formula & space group & system & theory & remark & result \\
\hline
InGaZnO$_4$ & P2/m, No. 10 & $\mathrm{Si_{Ga}}$–$\mathrm{Li_{Zn}}$ complex, no cation disorder, net spin moment per supercell 1 μB in charge state +1 and 0 μB in charge state 0 & HISS & this method missed its lab check & ε(0/+1) − E$_v$ 0.98 eV; donor ionization energy (0/+1) 3.07 eV \\
bixbyite In$_2$O$_3$ exposing an adsorbate-free (111) plane & - & C atom (bonded to 3 H and Si; C-Si 1.86 Å) of intact adsorbed SiMe3(NMe2), at a coverage of 0.56/nm² & HSE06 ΔSCF on r²SCAN+rVV10 geometries & its lab check passed, but had no case like this & C 1s binding energy (referenced to the vacuum level of the adsorbate-free surface, calibrated to one measured line) 289.19 eV \\
normal C–C bond with one extra N close to the SiO$_2$/4H-SiC interface on the polar faces (model 4) & - & 1.1 Å from the SiO$_2$/4H-SiC(0001) Si-face interface (interface 1), on the 4H-SiC side & HISS & one site in one model; shallow levels aren't counted; the passivant doesn't stay bonded at the defect; the defect moves or rebonds away from this site; includes a wider rearrangement of the stack & stable charge state q at E$_F$ = E$_V$ (4H-SiC) 1 e; stable charge q for a Fermi energy at the 4H-SiC conduction-band edge -1 e \\
bare (110) facet of InP & - & band of the In-N stretch of N bonded to two C and In (mixed with the skeletal bend at N bonded to two C and In; one mode per cell) at the reacting site after the step SiMe3(NMe2) → SiMe3* + NMe2*, simulation cell of 1.5 nm² & rev-vdW-DF2 & not checked against measurements; the product may have lower forms & IR intensity per cell with the field normal to the surface 1.4 km/mol \\